Calculated properties

1. interstitial C near the interface of nitrided SiO2 on the polar faces of 4H-SiC, 2.2 Å into the amorphous SiO2 from interface 2, the C face, (000-1), of 4H-SiC against nitrided SiO2, bonded to 1 O + 1 Si at charge +2, bonded to 1 O + 2 Si at charge -2, Fermi level at the VBM of 4H-SiC, against graphite: HISS (remark: one site in one model; includes a wider rearrangement of the stack; not checked against measurements) formation energy of the defect with charge q = +1 3.72 eV, formation energy of the defect with charge q = 0 4.36 eV
2. CH2OH on PF3-precovered Mo(110) (3.6 PF3/nm²), supercell area of 1.12 nm²: optB88-vdW//rev-vdW-DF2 (remark: the same calculation in rev-vdW-DF2 missed its lab check on clean surfaces) formation energy relative to CH4(g), H2O(g) and H2(g) 0.21 eV, change in E_ads with respect to the pristine surface (positive = less strongly bound) -0.27 eV
3. cyclo-C(CHCH2)CH(O)CHCHCH_ads at the Rh(100) surface: optB88-vdW//rev-vdW-DF2 (remark: the same calculation in rev-vdW-DF2 missed its lab check) formation energy relative to CH4(g), H2O(g) and H2(g) 5.76 eV
4. an N vacancy near the interface of Si3N4 on the polar faces of Al0.25Ga0.75N, 5.0 Å into the amorphous Si3N4 from interface 1, the metal face, (0001), of Al0.25Ga0.75N against Si3N4, at a site bonded to 3 Si, Fermi level at the VBM of Al0.25Ga0.75N, against N2 molecules: DFT-HSE06 (remark: one site in one model; includes a wider rearrangement of the stack; not checked against measurements) formation energy of the defect with charge q = +1 -3.20 eV, formation energy of the defect with charge q = 0 -0.59 eV, formation energy of the defect with charge q = -1 2.62 eV
5. CH2 on CH2CHCH2-precovered Ir(111) (2.9 CH2CHCH2/nm²), supercell area of 1.03 nm²: rev-vdW-DF2 (remark: this method missed its lab check on clean surfaces) E_form using CH4 gas and H2 gas as references 0.69 eV
6. V_Ga near the interface of pseudomorphic Al0.5Ga0.5N on GaN(0001), 3.6 Å into GaN off interface 1, the Ga polar face (0001) of GaN abutting Al0.5Ga0.5N, 4 N bonds, Fermi level at the valence-band edge of GaN, Ga referenced to α-Ga: DFT-HSE06 (remark: one site in one model; the defect moves or rebonds away from this site; a hybrid's energy for a metal is a doubtful reference; not checked against measurements) formation energy of the defect with charge q = +3 5.27 eV, formation energy of the defect with charge q = +2 6.20 eV
7. P_In defect near the interface between Al2O3 and In-terminated InP(001), 0.9 Å into the InP from interface 1, the upper cation-terminated (001) face of InP against Al2O3, at a site bonded to 2 O + 2 P, Fermi level at the VBM of InP, against black P and tetragonal In: DFT-HSE06 (remark: one site in one model; includes a wider rearrangement of the stack; a hybrid's energy for a metal is a doubtful reference; not checked against measurements) formation energy of the defect with charge q = 0 0.53 eV, formation energy of the defect with charge q = -2 4.15 eV
8. N-on-O substitutional defect near the amorphous HfO2/amorphous InGa3Zn2O8 heterointerface, 6.4 Å into the amorphous InGa3Zn2O8 from interface 1, at a site bonded to 2 Ga + 1 In, Fermi level at the VBM of amorphous InGa3Zn2O8, against N2 molecules and O2 molecules: DFT-r2SCAN (remark: one site in one model; not checked against measurements) formation energy of the defect with charge q = +1 3.79 eV, formation energy of the defect with charge q = 0 4.34 eV, formation energy of the defect with charge q = -1 5.32 eV
9. SiH2CH3 adsorbed on Si-terminated CoSi2(111) precovered with 9.9 Cl per nm², supercell area of 1.12 nm²: optB88-vdW//rev-vdW-DF2 (remark: the same calculation in rev-vdW-DF2 missed its lab check on clean surfaces; the surface itself rearranges; the layer rearranges into a higher form than its reference, and a lower one may exist; an adsorbed state may be short-lived; the layer has a lower arrangement that the search missed; may include a further rebuilding of the surface) formation energy relative to CH4(g), SiH4(g) and H2(g) 0.55 eV, change in E_ads with respect to the pristine surface (positive = less strongly bound) 1.13 eV
10. W on Hf's site near the interface of amorphous HfO2 on monolayer WSe2, 3.4 Å into the amorphous HfO2 from interface 1, at a site bonded to 6 O, Fermi level at the VBM of monolayer WSe2, against bcc W and hcp Hf: HISS (remark: one site in one model; a hybrid's energy for a metal is a doubtful reference; not checked against measurements) formation energy of the defect with charge q = +2 4.28 eV, formation energy of the defect with charge q = +1 4.66 eV, formation energy of the defect with charge q = 0 5.85 eV, formation energy of the defect with charge q = -1 8.14 eV, formation energy of the defect with charge q = -2 11.20 eV
11. cyclo[CH(SiI2)CHCHCHCH]/ScSi(010), Sc/Si termination, axes c < a < b: rev-vdW-DF2 (remark: this method missed its lab check; some starts fell apart, so it may be short-lived) formation energy ΔE_f with respect to gaseous HI, SiH4, CH4 and H2 1.60 eV
12. W-on-Hf substitutional defect near the amorphous HfO2/amorphous SiO2 heterointerface, 0.3 Å into the amorphous HfO2 from interface 2, at a site bonded to 7 O, Fermi level at the VBM of amorphous HfO2, against bcc W and hcp Hf: DFT-r2SCAN (remark: one site in one model; includes a wider rearrangement of the stack; not converged with the cell's size; not checked against measurements) formation energy of the defect with charge q = -2 12.88 eV, formation energy of the defect with charge q = -3 16.47 eV, formation energy of the defect with charge q = -4 21.16 eV
13. N(CH3)2 adsorbed on Al-terminated D023-ZrAl3(110): r²SCAN+rVV10//rev-vdW-DF2 (remark: the same calculation in rev-vdW-DF2 missed its lab check) formation energy relative to CH4(g), NH3(g) and H2(g) 0.42 eV
14. atomic N on Cp-precovered Ru(0001) (1.9 Cp/nm²), supercell area of 1.59 nm²: rev-vdW-DF2 (remark: this method missed its lab check on clean surfaces) E_form using NH3 gas and H2 gas as references -0.34 eV
15. oxygen vacancy near the a-La2O3/a-SiO2 interface, 2.2 Å into a-La2O3 from interface 2, 4 La neighbors, E_F = E_VBM(a-La2O3), O2 molecule reference: DFT-r2SCAN (remark: one site in one model; not converged with the cell's size; a lower structure may be missing; not checked against measurements) formation energy of the defect with charge q = +2 0.15 eV
16. an As vacancy near the interface of Al2O3 on In0.5Ga0.5As(110), 5.0 Å into the In0.5Ga0.5As from interface 1, the upper (110) face of In0.5Ga0.5As against Al2O3, at a site bonded to 2 Ga + 2 In, Fermi level at the VBM of In0.5Ga0.5As, against grey As: HISS (remark: one site in one model; not checked against measurements) formation energy of the defect with charge q = 0 3.46 eV